| Formula | Symmetry | Case | Theory | Remark | Shortest S-Ti distance [Å] | Shortest S-Al distance [Å] | Distance of S from the nearest ideal Ti site (a vacated one) [Å] |
|---|---|---|---|---|---|---|---|
| titanium aluminide (TiAl) | P4/mmm | V_Ti–S complex, S adjacent to 4 Ti and 8 Al | r²SCAN | run without spin, though r2SCAN would give the crystal moments | 2.49 | 2.94 | 0.00 |